First-principles data

formula, symmetry, system, theory, remark, result
"V_O–Cl complex near the interface of SiO2 with Si(001), model 2", -, "depth in Si = 0.8 Å, relative to interface 1", hybrid DFT (HSE06), one site in one model; not checked against measurements, "E_b vs. free Cl atom (E_F = E_V of Si, positive if bound) 2.37 eV; chlorine binding energy referenced to the free atom for a Fermi level in the middle of the silicon band gap (positive when bound) 1.80 eV"
GaN, -, "Ge_Ga-F_i complex, charge 0, Cs symmetry, local vibrational mode: the 3rd highest of 8 found about its light atoms, mostly of atoms other than the defect's F", DFT (r2SCAN), further local modes may be missing, ω_harm 791 cm⁻¹
amorphous InGaO_x (In/Ga = 3/1), -, "Ga atom (bonded to 5 O; 2.45 Å from the defect) at an O vacancy holding one H (charge +1; as H on metal; the missing O was bonded to 3 In and 1 Ga; nearest metals In at 2.1 Å, In at 2.1 Å, Ga at 2.4 Å, In at 2.6 Å and In at 3.6 Å)", DFT (r2SCAN), "not checked against measurements; a learned potential made the glass; without the cell's charged background, about 0.2 eV higher per unit of positive charge; with the core hole its sign may differ", "Ga 1s binding energy shift in the initial-state approximation, relative to the Ga mean in the pristine film 0.40 eV; change in the atom's initial-state Ga 1s binding energy on introducing the defect 0.27 eV"
TaKO3, Pm-3m, "cleavage fracture on (100) planes, cubic perovskite, step-terminated cut, periodic cell of 5.64 Å by 5.64 Å in the cleavage plane", PBEsol on rescaled r²SCAN geometries, not checked against measurements; may depend on the slab's thickness, ideal work of separation to form two relaxed surfaces in the most favorable configuration found with r2SCAN 2.25 J/m^2
AlN, -, "Zr_Al-N_i complex, most stable configuration of each charge state", DFT (r2SCAN), not checked against measurements, "min eig(P_ij), elastic dipole tensor, q = +1, E_F − E_VBM = 0 (positive for expansion) 20.4 eV; second-largest principal value of the elastic dipole tensor P_ij at q = +1 with the Fermi level at the valence band edge (positive sign for expansion) 22.0 eV; maximum principal elastic dipole, charge +1, E_F − E_VBM = 0 (positive for expansion) 31.7 eV"
dissociation of [Au(C3H3O4)(OH)]⁻ into [Au(C3H2O4)(OH)]²⁻ and H⁺ in water, -, "ligand, in any protonation state: malonate", ωB97M-V/SMD//B3LYP-D4 with no outer waters and a literature proton hydration energy, this method missed its lab check; the method's mean absolute error on like measurements is 4.1 log units, pKa (25 °C) 7.8; standard molar Gibbs energy of reaction at 25 °C 44.4 kJ/mol
reaction SiHCl3* → SiHCl2* + Cl* on Si-terminated PtSi(011) (axes b < a < c) precovered with 3.8 CH3 per nm², -, lateral cell area: 1.58 nm², RPBE//rev-vdW-DF2, "the saddle is mainly another motion than the bond's breaking; the reactant is unbound in this method, so this means little", barrier height from the adsorbed reactant to the transition state 0.76 eV
reaction Al(C2H5)2(Cp)* → Al(C2H5)2* + (Cp)* on Al/Cu-terminated η2-CuAl(001) (axes b < c < a), -, -, harmonic transition-state theory on rev-vdW-DF2, "this method missed its lab check on barriers; an adsorbate's ring lies on the surface, and has nearly left its metal", log10 of the forward rate coefficient in s⁻¹ at 200 °C 10.7; log10 of the forward rate coefficient in s⁻¹ at 300 °C 11.2; log10 of the forward rate coefficient in s⁻¹ at 400 °C 11.6
Ti(OiPr)4 adsorbed on bare Al(111), -, "intact molecule, surface coverage 0.69 nm^-2", vdW-DF2, the same calculation in r2SCAN+rVV10 missed its lab check, "adsorption energy, negative when adsorption is favourable -1.31 eV"
reaction Rh(EtCp)(chd)* → Rh(cyclo[C(CHCH3)CHCHCHCH])(chd)* + H* on Rh(211) precovered with 7.9 O per nm², -, "1.78 nm² cell, chd: 1,3-cyclohexadiene", harmonic transition-state theory on rev-vdW-DF2, "this method missed its lab check on clean surfaces' barriers; the layer rearranges into a higher form than its reference, and a lower one may exist; may be too fast, as any rise to the separated fragments isn't counted", log10 of the unblocked reaction probability per gas-surface encounter at 300 °C (no blocking by the layer) -0.7
reaction Ni(dmap)2* → Ni(dmap)* + dmap* on Al/Ni-terminated NiAl(110) precovered with 1.8 CH3CH(CH2)CH3 per nm², -, "1.64 nm² cell, dmap: 1-dimethylamino-2-propoxide", harmonic transition-state theory on optB88-vdW//rev-vdW-DF2, "the same calculation in rev-vdW-DF2 missed its lab check on clean surfaces' barriers; the path may rise further; any barrier to entering the layer is left out; only an estimate, as no saddle converged; may be too fast, as any rise to the separated fragments isn't counted; DFT didn't follow the whole path", log10 of the unblocked reaction probability per gas-surface encounter at 300 °C (no blocking by the layer) 0.0
HfSiO4, I41/amd, "Y on Hf's site next to a vacancy of O, charge 0, spin 1/2, about Cs symmetry, nucleus: O with 1 Si at 1.62 Å and 2 Hf at 2.13 to 2.29 Å, 1.62 Å from the atom with the most spin, mean of 2 alike", hybrid DFT (HSE06), this charge is never the stable one, spin-up minus spin-down p occupation in the atom's PAW sphere 0.045 electrons
the gas-phase ligand exchange CuI + SiCl4 → CuCl + SiCl3I, -, -, ωB97M-V//ωB97X-D3(BJ), not checked against measurements; the saddle lies below the separated products, activation enthalpy at 298 K relative to the separated reactants on the singlet surface 58.5 kJ/mol
β-Si3N4(0001) with 6.0 NH2 and 6.0 NH per nm², -, "band of the rock of NH2 bonded to two Si (one mode per cell) at the reacting site after the step N-H* + MoCl5 → N-MoCl4* + HCl, 1.5 nm² cell", DFT (PBEsol), "not checked against measurements; other bonds also changed, which the equation doesn't show; the product may have lower forms; less sure, as it couples to atoms that were held", surface-normal component of the infrared intensity per cell 7.2 km/mol
initial complex of Nb(CH3O)5 with AlCl3 on the gas-phase ligand-exchange pathway to Nb(CH3O)4Cl + Al(CH3O)Cl2, -, multiplicity = 1, PBE0-D3(BJ)//ωB97X-D3(BJ), not checked against measurements, relative enthalpy at 298 K (vs. separated reactants) -177.1 kJ/mol
Ge, -, "Sn_Ge-Li_i complex, at the experimental lattice constants, +1 charge state, C_2v symmetry", DFT (PBEsol), -, average distance between the defect Li and its 4 neighbouring Ge atoms in a supercell of 64 lattice sites sampled at a single k-point 2.551 Å
amorphous GeSe network, -, "reaction Ge-Se + HF → Ge-F + H-Se of one molecule with one Ge-Se bond, at one 2.37 Å bond picked for a low transition state, with the attacked Ge bonded to 2 Se and 2 Ge, and the leaving Se to 2 Ge at an angle of 113° to the bond, in the product", r²SCAN+rVV10, a learned potential made the glass; the attacked bond doesn't fully break, Bader atomic charge Q of the attacked germanium centre 0.81 e; Bader charge on the leaving Se atom -0.19 e; AIM charge on the fluorine atom from the reactant molecule -0.79 e; Bader charge q(H) of the transferred atom -0.01 e
third transition state in the aqueous cleavage of the Si-N bond of Si(OSiH3)3-NHSiH3 (a cluster model of silicon oxynitride) by HO2⁻ (keeping its O-O bond), -, "3 further explicit waters, etchant at 1 mol/L, associative path; at this point: Si-N breaks", ωB97M-V/SMD//B3LYP-D4, -, Wiberg bond order between the central Si and the leaving N 0.13; intrinsic atomic orbital (IAO) charge on the Si center 1.88 e; leaving N atom charge (IAO) -0.99 e
gaseous OsI3, -, name: osmium triiodide, G0W0@ωB97X-D3(BJ)//ωB97X-D3(BJ), not checked against measurements, "vertical ionization energy from occupied level 7 (counted from the HOMO, degenerate levels as one) 9.8 eV; vertical ionization energy from occupied level 8 (counted from the HOMO, degenerate levels as one) 10.0 eV; vertical ionization energy from occupied level 9 (counted from the HOMO, degenerate levels as one) 10.3 eV; vertical ionization energy from occupied level 10 (counted from the HOMO, degenerate levels as one) 10.5 eV; vertical ionization energy from occupied level 11 (counted from the HOMO, degenerate levels as one) 10.6 eV; vertical ionization energy from occupied level 12 (counted from the HOMO, degenerate levels as one) 10.8 eV"
Si-substituted perovskite BaZrO3 (1 Si on Zr sites per 8 formula units), -, "σ = 0, P1, pseudocubic a ≤ b ≤ c, monodomain, 0 K, clamped (fixed-strain) response", DFT (PBEsol), "the same calculation in r2SCAN+rVV10 missed its lab check; functionals disagree over twofold along one direction; functionals disagree on how polar it is; the cell is polar, so this may be a frozen ferroelectric's response; its symmetry isn't settled", average static dielectric constant 66.7; static dielectric constant ε_0 in the a direction 72.9; static permittivity in the b direction 63.6; static k value in the c direction 63.5
α-cristobalite SiO2(101) with a single-silanol density of 4.9 nm⁻², -, "band of the antisymmetric N-C stretch of CH3 bonded to N (mixed with the rock of CH3 bonded to N; 3 modes per cell) at the reacting site after the step O-H* + Mo(NMe2)4 → O-Mo(NMe2)3* + HNMe2, A_cell = 1.6 nm²", DFT (PBEsol), the product may have lower forms, mean bond distance of the stretching bonds 1.456 Å
"lanthanum-doped ZrO2 in the polar Pca2_1 phase, La on 6.25% of cation sites with compensating V_O on 1.56% of O sites", -, "(001) epitaxial film, -2% biaxial strain, alloy modeled by one Zr30La2O63 SQS, polarization reversal of 32 formula units along the lowest path found without constraints", r²SCAN+rVV10, -, volume per cation at the transition state 33.54 Å^3; calculated energy gap (at the transition state) 4.04 eV
amorphous InGaO_x (In/Ga = 2/1), -, "Ga atom (neighbours O at 1.88, 1.89, 1.91, 1.92 and 2.15 Å; nearest metal Ga at 2.96 Å), non-defective cell, melt-quench realization 7", DFT (r2SCAN), not checked against measurements; a learned potential made the glass, "Ga 1s binding energy shift in the initial-state approximation, relative to the Ga mean in the pristine film -0.42 eV"
H2 on Si-precovered (14.4 Si/nm²) Ru/Si-terminated CsCl-type RuSi(110), -, lateral cell area: 0.97 nm², RPBE//rev-vdW-DF2, the same calculation in rev-vdW-DF2 missed its lab check on clean surfaces; it binds differently on the clean surface, ΔΔE_ads vs. clean surface (positive = weaker binding) 0.15 eV
reaction Ir(C2H4)2(acac)* → Ir(C2H4)2* + acac* on Ir(111) precovered with 2.5 acac per nm², -, "1.61 nm² cell, acac: acetylacetonate", optB88-vdW//rev-vdW-DF2, "the same calculation in rev-vdW-DF2 missed its lab check on clean surfaces' barriers; the barrier may be far too high, as the path may not begin at the reactant's lowest pose", barrier height from the adsorbed reactant to the transition state 1.50 eV; E_TS − E(gas-phase reactant) 0.33 eV
α-Al2O3, -, "C_O-Si_Al complex, charge state -3", DFT (r2SCAN), such values missed their lab check, "ΔE_B(O 1s) relative to the perfect crystal (initial state, mean of 2 atoms 2.1 Å from the defect centre) -0.59 eV; initial-state O 1s BE shift vs. pristine bulk (one atom at 2.6 Å from the defect center, lower-valued of 2 distinct environments there) -2.48 eV; initial-state O 1s core-level shift (CLS, binding-energy scale) from pristine bulk for one atom in the shell 2.6 Å from the defect center, higher in value of the shell's 2 site classes -2.34 eV; ΔE_B(O 1s) relative to the perfect crystal (initial state, mean of 2 atoms 2.9 Å from the defect centre) -1.60 eV; initial-state O 1s BE shift vs. pristine bulk (one atom at 3.0 Å from the defect center, lower-valued of 2 distinct environments there) -2.09 eV; initial-state O 1s core-level shift (CLS, binding-energy scale) from pristine bulk for one atom in the shell 3.0 Å from the defect center, higher in value of the shell's 2 site classes -1.63 eV"
H2O adsorbed on the Ru(10-15) surface with 1.8 preadsorbed Cp ligands per nm², -, lateral cell area: 1.69 nm², r²SCAN+rVV10//rev-vdW-DF2, the same calculation in rev-vdW-DF2 missed its lab check on clean surfaces, "surface binding energy of the adsorbate, E_b (negative if bound) -0.80 eV"
a-InGaZnO4 (cooling rate 270 K/ps), -, "In atom (bonded to 5 O; to 6 O without the defect; 3.60 Å from the defect) at interstitial H (charge +1; as a hydroxyl; nearest metals Ga at 2.4 Å, Zn at 2.5 Å, Ga at 3.2 Å, Ga at 3.3 Å and In at 3.4 Å)", LAK on r²SCAN geometries, "such values missed their lab check, which had only other elements; a learned potential made the glass; the sign means little, as η is near 1", quadrupole coupling constant C_Q of ¹¹⁵In -171 MHz
layered hexagonal (held flat) AlN with In on 8.33% of the cation sites and Gd on 8.33% of the cation sites, -, "stress-free, one quasi-random Al40In4Gd4N48 cell", r²SCAN+rVV10, the same calculation in HSE06 missed its lab check; 4f levels left out, calculated energy gap (counting any defect levels) 2.78 eV
bare RuAl(110), -, "surface Al atom (bonded to 6 Ru and 4 Al, and to 2 C of the adsorbate; 0.2 Å below the adsorbate-free surface's top heavy atom) beside intact adsorbed (benzene)(1,3-cyclohexadiene)ruthenium, coverage 1.00 per nm²", r²SCAN ΔSCF on r²SCAN+rVV10 geometries, "its lab check passed, but had no case like this; partly dissociated, with a bond stretched by over 18%; its calibration, in a metal, may not carry over; at best metastable, as a reacted form is lower", "Al 2p3/2 binding energy (referenced to the Fermi level, calibrated to one measured line) 72.05 eV"
intermediate of the gas-phase protolysis MoCp2Cl2 + N2H4 → Mo(NH2NH)Cp2Cl + HCl, -, "2S + 1 = 1, sole reacting bonds: old H-N, new Mo-N", ωB97X-D3(BJ), -, Mo–Cl separation for the bond that undergoes scission in the reaction 3.92 Å; Mayer bond order for the molybdenum–chlorine bond that undergoes cleavage in the reaction 0.07; H–N separation for the bond that undergoes scission in the reaction 1.06 Å; Mayer bond order for the hydrogen–nitrogen bond that undergoes cleavage in the reaction 0.80; Mo–N distance (bond formed in the reaction) 2.20 Å; Mayer bond order of the Mo–N bond formed in the reaction 0.69
HfC, Fm-3m, "vacancy-mediated migration of aluminum, occupying the C lattice site, associated with a missing C atom", optB86b-vdW on r²SCAN geometries, not checked against measurements, solute–vacancy binding enthalpy at 0 K (positive when the pair is bound) 0.10 eV